| Formula | Space group | Case | Method | Remark | Change in unrelaxed cleavage energy per Sn atom with respect to the pristine crystal [eV] | Peak cohesive stress in unrelaxed cleavage, approximated by the stress at r2SCAN's peak-stress opening [GPa] | Relative change in peak traction compared with the pure crystal, estimated at the r2SCAN peak opening [%] |
|---|---|---|---|---|---|---|---|
| CoSi2 | Fm-3m | cleavage through a sheet of Sn on Si sites in the (111) plane, fluorite-type structure, 2.05 Sn per nm² or 1 per 4 primitive cells of the plane, neutral cell, cut between atomic planes 1.53 Å apart, with Si outermost on both sides | PBEsol on rescaled r2SCAN geometries | not checked against measurements | -1.19 | 25.4 | -13.0 |